Computed values

According to hybrid DFT (HSE06), Sn₃S₂Se (P4/mmm, #123) (remark: doubtful: it includes the strain energy of another functional's geometry) has a ΔEf of -0.34 eV atom⁻¹.
According to DFT (r2SCAN), CaIn₂Bi (C2/m, #12) has a density of 7.083 g/cm^3, a mean nearest-neighbour distance of 3.278 Å and a mean bond length at the Bi site for 12-fold coordination of 3.418 Å.
At the PET-OMat-S (machine-learned potential) level, K₄PdPtS₄ (Cm, #8) shows a bulk modulus B of 33 GPa.
According to r2SCAN+D3(BJ)-ATM, β-SrGeP₂O₈ has a theoretical Eg of 5.26 eV.
According to DFT (r2SCAN), YAlO₃ (yttrium orthoaluminate) (Imma, #74) has an a-axis length of 5.203 Å, a lattice parameter b of 7.417 Å, a lattice parameter c of 5.243 Å, a density of 5.380 g/cm^3, a mean nearest-neighbour distance of 1.956 Å and a min. Y–1NN distance of 2.228 Å. When YAlO3 (perovskite, Pnma) is measured, the density is 5.35 g/cm³ (from unit-cell volume).
At the DFT (r2SCAN) level, AgHg₂AlTe₄ (I4̄2m, #121) shows a hole effective mass (harmonic mean over directions) of 0.242 m_e.
According to hybrid DFT (HSE06), SnSiGe₂ (P4̄m2, #115) (pressurized to 0.5 GPa) has a theoretical minimum vertical band gap of 0.768 eV.
According to hybrid DFT (HSE06), MgBiO₃ (R3̄, #148) ((101̄0) plane strained biaxially by -2%) has a theoretical Eg of 2.17 eV.
According to hybrid DFT (HSE06), RbYTe₂ (R3m, #160) has a theoretical minimum vertical band gap of 2.774 eV.
At the PET-OMat-S (machine-learned potential) level, Pt₈Ag (I4/mmm, #139) (at the lattice parameters of Pt₈Cu) (remark: without LO-TO splitting) shows a highest phonon wavenumber at q = 0 (without LO–TO splitting) of 193 cm^-1.
At the PET-OMat-S+D3(BJ) (machine-learned potential) level, Ga2MoWO8F2 (P-4m2) (+1.6% uniaxial strain along [100], other dimensions held) shows a minimum optical phonon frequency ω_min at the Γ point (imaginary modes negative) of 57.36 cm^-1.
According to DFT-PBEsol, GaAl₂N₃ (I4/mmm, #139) (pressurized to 20 GPa) (remark: without LO-TO splitting) has a highest phonon wavenumber at q = 0 (without LO–TO splitting) of 768 cm^-1.
According to hybrid DFT (HSE06), NbW₅Mo₂ (I4/mmm, #139) has a ΔEf of -0.04 eV atom⁻¹.
According to SCAN, GeSb₂Se₄ (R3̄m, #166) (remark: doubtful: the gap is so narrow that the bands may be inverted) has an electron effective mass of 0.15 m_e.
According to SCAN, CaZnOTe (P6₃mc, #186) has an electron effective mass of 0.25 m_e.
At the DFT (r2SCAN) level, Rb₃Li₂I₅ (Imm2, #44) (at the lattice parameters of Cs₃Li₂I₅) (remark: without LO-TO splitting) shows a highest phonon wavenumber at q = 0 (without LO–TO splitting) of 286 cm^-1.
At the DFT-PBEsol level, Zr₃Pt₂NiGa₃ (P6̄2m, #189) shows an elastic stiffness coefficient c33 of 211.8 GPa, an elastic stiffness coefficient c44 of 96.43 GPa, a Hill-averaged Poisson ratio of 0.301, a longitudinal sound speed in the polycrystalline material of 5.093 km/s, a polycrystalline transverse sound velocity of 2.717 km/s and an elastic Debye temperature θD of 354.3 K.
According to HISS, Co₂Ge₂Si (P3̄m1, #164) has an elastic stiffness coefficient c33 of 343.7 GPa, an elastic stiffness coefficient c44 of 75.90 GPa, a Hill-averaged Poisson ratio of 0.415, a longitudinal sound speed in the polycrystalline material of 5.528 km/s, a polycrystalline transverse sound velocity of 2.102 km/s and an elastic Debye temperature θD of 307.6 K.
At the HSE12s+SOC level, HfIrPdIn (F-43m) shows a theoretical Eg of 0.00 eV.
At the DFT-PBEsol level, MgZnGe₂O₆ (R3, #146) shows a Hill shear modulus of 81.28 GPa, an E_VRH of 211.8 GPa, a maximum zone-centre phonon frequency ω_max of the modelled cell of 680.9 cm^-1, a ΔH_mix relative to MgGeO₃ (R3̄) and ZnGeO₃ (R3̄) of -4.132 meV atom⁻¹, a Hill-averaged Poisson ratio of 0.303 and a longitudinal sound speed in the polycrystalline material of 7.184 km/s.
According to DFT-PBEsol, Fe₂Co₃Ni (C2/m, #12) has a V/N of 10.7 Å3/atom.
According to MACE-MPA-0 (machine-learned potential), HfNb₂V₃N₆ (P312, #149) has a bulk modulus B of 275 GPa.
At the DFT-PBEsol level, LiAg3TiSe4 (P-43m) shows a V/N of 24.4 Å3/atom.
According to DFT-PBEsol, 4H-zinc(II) sulfide (P6₃mc, #186) ([11̄00]–[112̄0] shear strain: +6.75%) has a theoretical Eg of 1.94 eV. In experiments on unstrained ZnS (4H, P63mc), the band gap is 3.85 eV.